First-principles data

formula & symmetry & functional & calculated E$_{gap}$ [eV] \\
\hline
Ag$_{4}$Co$_{3}$IrTe$_{8}$ & R-3m & r2SCAN & 0.00 \\